Calculated properties

Calculations on V2AuC (No. 166) with r2SCAN yield a permittivity at 633 nm (ε1) of -3.0 and a permittivity at 633 nm (ε2) of 33.
Calculations on Nb3AuZn (No. 198) with r2SCAN yield a permittivity at 633 nm (ε1) of -5.0 and a permittivity at 633 nm (ε2) of 29.